First-principles data

KVO$_{2}$(SO$_{4}$)·H$_{2}$O (space group P2$_{1}$2$_{1}$2$_{1}$); r2SCAN; shortest H–O bond length: 0.97 Å; shortest S–O bond length: 1.45 Å; shortest V–O bond length: 1.59 Å; shortest K–O bond length: 2.73 Å
C$_{12}$H$_{8}$Cl$_{2}$N$_{2}$O$_{2}$Os (space group Pc); r2SCAN+rVV10; shortest H–C bond length: 1.08 Å; shortest C–O bond length: 1.15 Å; shortest N–C bond length: 1.34 Å; shortest Os–C bond length: 1.86 Å; shortest Os–Cl bond length: 2.41 Å
VCsSe$_{2}$S (space group P$\bar{1}$); r2SCAN+rVV10; shortest V–S bond length: 2.21 Å; shortest V–Se bond length: 2.33 Å; closest Se–Se contact distance: 2.46 Å; shortest Cs–S bond length: 3.41 Å
Ag$_{3}$Gd$_{2}$RbTe$_{5}$ (space group Cmcm); r2SCAN+rVV10; shortest Ag–Te bond length: 2.76 Å; shortest Gd–Te bond length: 3.08 Å; shortest Rb–Te bond length: 3.67 Å
V$_{2}$BaF$_{6}$ (space group P$\bar{3}$1m); r2SCAN+U; shortest V–F bond length: 2.09 Å; shortest Ba–F bond length: 2.60 Å
In$_{2}$MgSe$_{4}$ (space group P$\bar{4}$2m); r2SCAN+rVV10; shortest Mg–Se bond length: 2.57 Å; shortest In–Se bond length: 2.60 Å
RuNiMnGe (space group F$\bar{4}$3m); r2SCAN; shortest Mn–Ni bond length: 2.56 Å; shortest Mn–Ru bond length: 2.56 Å; shortest Ni–Ge bond length: 2.56 Å
Sc$_{4}$SiTe (space group C2/c); r2SCAN; shortest Sc–Si bond length: 2.78 Å; shortest Sc–Te bond length: 2.98 Å
InSr$_{3}$ (space group Immm); r2SCAN; shortest Sr–In bond length: 3.41 Å
SrPdO(PO4) (space group C2/c); r2SCAN; shortest P–O bond length: 1.52 Å; shortest Pd–O bond length: 1.88 Å; shortest Sr–O bond length: 2.50 Å
Ni$_{3}$Hf$_{4}$P$_{8}$ (space group P$\bar{4}$m2); r2SCAN; shortest Ni–P bond length: 2.18 Å; closest P–P contact distance: 2.53 Å; shortest Hf–P bond length: 2.71 Å
AlCa$_{2}$ (space group Pnma); r2SCAN; shortest Ca–Al bond length: 3.17 Å